In2GaAs2Sb in Pmm2, Al substituting for Ga (next to 4 As), 1 in 4 | HSE06 | substitution energy: -0.36 eV
trigonal MoNb₂CN₂ in P3m1, neutral N_C defect, cell size N_atoms = 24 | TM | density of states within about 0.4 eV of the Fermi level: 0.163 states/eV per atom